DFT results

compound	symmetry	method	calculated Eg [eV]
ordered In0.75Al0.25Sb	I-42m	r²SCAN+rVV10	0.59
CF3InO3S	P-1	HSE	4.87
Na4RaBr6	Cmcm	r²SCAN+rVV10	4.84
MgIn4Bi2 intermetallic	Cmmm	r²SCAN+rVV10	0.00
Ba2CrN3	P-1	HSE	1.66
AcBeAlO4	I-4	HSE	5.71
Mn3ZnGa2	P4/mmm	r²SCAN	0.00
Ag5NpS5 (silver neptunium sulfide)	C2/m	HSE	0.00